DFT results

At the N12 level, tetragonal Mg-Cu-Zn compound Mg4CuZn (No. 97) (remark: doubtful) shows a N(E) within ~0.2 eV of EF of 0.304 states/eV per atom.
According to rev-vdW-DF2, tetragonal Ba-Mg-Au-Zn compound BaMg2AuZn (No. 107) has a N(E) within ~0.2 eV of EF of 0.681 states/eV per atom.
At the r²SCAN+SOC level, tetragonal Ti-Zn-In compound Ti3Zn2In (No. 123) shows a N(E) within ~0.2 eV of EF of 1.007 states/eV per atom.
According to optB88-vdW, Y4RuCo (I422) has a N(E) within ~0.2 eV of EF of 1.179 states/eV per atom.
According to TPSS, HgNi (Pm-3m) (-0.75% biaxial strain in the (001) plane) has a N(E) within ~0.2 eV of EF of 0.604 states/eV per atom and an average vF of 5.518 10⁵ m/s.
At the DFT-HSE06 level, SrCaIr2Fe2Si4 (C222) (on the lattice of SrCaIr2Fe2Ge4) shows a N(E) within ~0.2 eV of EF of 0.297 states/eV per atom.
According to r²SCAN+rVV10, NiCu2In4 (R-3m) has a N(E) within ~0.2 eV of EF of 0.410 states/eV per atom.
According to vdW-DF-cx, tetragonal Mn-Fe-Pb compound Mn2FePb (No. 123) has a N(E) within ~0.2 eV of EF of 0.819 states/eV per atom, an average vF of 1.829 10⁵ m/s, a spin polarization near the Fermi level of -29.74 % and a largest atomic spin magnetic moment of 2.848 Bohr magnetons.
According to optB88-vdW, tetragonal Rh-Cu-Al compound Rh2CuAl3 (No. 123) has a N(E) within ~0.2 eV of EF of 0.242 states/eV per atom.
According to r²SCAN+D3(BJ), tetragonal calcium nitride CaN2 (No. 139) (on the lattice of SrN2) has a N(E) within ~0.2 eV of EF of 0.502 states/eV per atom, an average vF of 4.895 10⁵ m/s, a Drude plasma energy ħω_p averaged over directions of 4.801 eV, an in-plane Drude plasma frequency of 3.974 eV, a c-axis Drude plasma frequency of 6.128 eV and a direction-averaged ρλ of 11.67 10⁻¹⁶ Ω m².
At the OFR2 level, hexagonal manganese germanide Mn2Ge (No. 194) shows a N(E) within ~0.2 eV of EF of 0.733 states/eV per atom, a spin polarization near the Fermi level of -12.82 % and a largest atomic spin magnetic moment of 2.649 Bohr magnetons.
At the DFT (LDA) level, CoNiAgIr (Pmm2) (+1% uniaxial strain along [010], other dimensions held) shows a N(E) within ~0.2 eV of EF of 1.462 states/eV per atom, an average vF of 1.955 10⁵ m/s, a spin polarization near the Fermi level of -41.97 % and a largest atomic spin magnetic moment of 1.596 Bohr magnetons.
According to r²SCAN+rVV10, orthorhombic ordered TiGe0.5Si0.5 (No. 51) has a N(E) within ~0.2 eV of EF of 0.362 states/eV per atom.
At the DFT-HSE06 level, IrZn2 (Fm-3m) shows a N(E) within ~0.2 eV of EF of 0.260 states/eV per atom and an average vF of 8.961 10⁵ m/s.
At the r²SCAN+D4 level, cubic Ba-Mg-Zn-Al compound BaMgZnAl (No. 216) (at 1.5 GPa) shows a N(E) within ~0.2 eV of EF of 0.424 states/eV per atom and an average vF of 7.326 10⁵ m/s.
According to optB88-vdW, cubic Rh-Ir compound Rh3Ir (No. 221) (+3% uniaxial strain along [001], other dimensions held) has a N(E) within ~0.2 eV of EF of 1.431 states/eV per atom, an average vF of 4.632 10⁵ m/s, an E_strain of 16.76 meV per atom and an axial stress under uniaxial loading (tensile positive) of 12.20 GPa.